r²SCAN-D4/SMD//B3LYP-D4 with no outer waters run on aqueous conversion of [Cu(C6H5N3)2(H2O)4]²⁺ (octahedral, doublet, ligand bound by 2 ring N, protonated at ring N ×2) to [Cu(C6H5N3)2(H2O)2]²⁺ (square planar, doublet, ligand bound by 2 ring N, protonated at ring N ×2), balanced by liquid water; ligand, in any protonation state: benzotriazole (remark: not checked against measurements) finished: standard Gibbs energy change at 25 °C = 17.5 kJ/mol
DFT (r2SCAN) run on BeSe (F-43m), in shear on (111) along [-1-12], other stresses relaxed finished: shear modulus G at small strain = 47 GPa
optB88-vdW//rev-vdW-DF2 run on SiH3SiH2SiH2 adsorbed on Si-terminated NbSi2(10-12) precovered with 5.2 I per nm², 1.53 nm² cell (remark: the same calculation in rev-vdW-DF2 missed its lab check on clean surfaces; the layer rearranges into a higher form than its reference, and a lower one may exist; an adsorbed state may be short-lived) finished: adsorption energy penalty vs. the clean surface (positive = weaker binding) = 0.60 eV
DFT (r2SCAN) run on MoSi₂ (C11b) (211) twin boundary with W on Si sites, Si substitutional site, 1.9 Å off the boundary plane, 1 solute/0.85 nm² (remark: not checked against measurements) finished: impurity segregation energy with respect to a substitutional lattice site in bulk MoSi₂ (negative if bound) = -1.27 eV